Calculated properties

formula, space group, system, functional, density of states within about 0.2 eV of the Fermi energy [states/eV per atom], average Fermi velocity [10⁵ m/s]
hexagonal nickel antimonide (NiSb), P63/mmc, started as wurtzite, LAK, 0.707, 5.677